First-principles data

Bi3Sb (Cm), under uniaxial strain of +2.25% in the [100] direction, other dimensions fixed by optB88-vdW (remark: doubtful) => density of states within about 0.2 eV of the Fermi energy 0.095 states/eV per atom
RuCoAl2 (I4/mmm) by revPBE => density of states within about 0.2 eV of the Fermi energy 0.514 states/eV per atom
CoNiCu2 (Imm2), uniaxial [001] strain of +3% by PBE => density of states within about 0.2 eV of the Fermi energy 1.026 states/eV per atom, ⟨v_F⟩ 2.555 10⁵ m/s, spin polarisation near the Fermi level -64.67 %, largest local magnetic moment (spin contribution) 1.581 μB
In2SSeTe, sheet by WC => density of states within about 0.2 eV of the Fermi energy 0.238 states/eV per atom
alpha-Ta2C (P-3m1), +1% biaxial strain in the (0001) plane by LAK => density of states within about 0.2 eV of the Fermi energy 0.214 states/eV per atom, ⟨v_F⟩ 5.467 10⁵ m/s
AgCuAl2 (R3m), (11-20) plane strained biaxially by +1% by PBE => density of states within about 0.2 eV of the Fermi energy 0.298 states/eV per atom, energy relative to the unstrained structure 1.652 meV atom⁻¹, mean in-plane normal stress in the tension-positive convention 1.671 GPa
fluorite-type PtSn2 by WC => density of states within about 0.2 eV of the Fermi energy 0.357 states/eV per atom, ⟨v_F⟩ 8.769 10⁵ m/s
Fe2PtPdNi4 (Pmmm), on the lattice of Fe2CoPdNi4 by PBEsol => density of states within about 0.2 eV of the Fermi energy 0.791 states/eV per atom, spin polarisation near the Fermi level -60.50 %, largest local magnetic moment (spin contribution) 2.871 μB